Calculated properties

crystal & symmetry & system & functional & remark & result & observed \\
\hline
tin selenide & P63/mmc & - & DFT (PBEsol) & - & D_calc 6.189 g/cc; average nearest-neighbor distance 2.993 angstrom; unit-cell edge length a 4.041 angstrom; unit-cell parameter c 7.502 angstrom; shortest Sn nearest-neighbor distance 2.993 angstrom & SnSe (orthorhombic, Pnma): density 6.179 g/cm³ (300 K) \\
Au1 In2 Ni5 & I4/mmm & same cell size and shape as CoNi5In2 & DFT (PBEsol) & - & D(E) averaged from about 0.2 eV below to about 0.2 eV above EF 0.908 states/eV per atom; spin polarization ratio near the Fermi energy -15.83 %; shear modulus (VRH average) 82.14 GPa; Hill Young's modulus EH 221.3 GPa; c11 410.2 GPa; c12 131.8 GPa & - \\
TiCo4Al3 & I4/mmm & at 12 GPa & PBEsol+DMFT & - & theoretical energy band gap 0.00 eV & - \\
Hf2 Ni1 Sb1 Ti4 & Pm & - & r2SCAN meta-GGA & - & D_calc 8.608 g/cc; average nearest-neighbor distance 2.583 angstrom; unit-cell edge length a 5.186 angstrom; lattice constant b 5.163 angstrom; unit-cell parameter c 5.251 angstrom; conventional-cell β 90.30 deg & - \\
Al1 La4 O12 Y3 & P-1 & (100) plane strained biaxially by +1.2% & GW (G0W0@HSE06) & doubtful: the run may have ended in a false, metastable or unconverged electronic or spin state & theoretical Eg (direct) 6.751 eV & - \\
Al2 Au1 Pd6 & Fmmm & - & HSE06 hybrid DFT & - & E_form -0.70 eV per atom & - \\
Ag1 Au1 S8 V4 & Cm & 4.5 GPa & DFT (PBEsol) & - & D(E) averaged from about 0.4 eV below to about 0.4 eV above EF 0.557 states/eV per atom & - \\
Ta2Mo5 & R-3m & -2% biaxial strain in the (10-10) plane & r2SCAN meta-GGA & - & D(E) averaged from about 0.2 eV below to about 0.2 eV above EF 0.441 states/eV per atom; strain energy 16.63 meV/atom; mean biaxial stress (tension positive) -8.132 GPa & - \\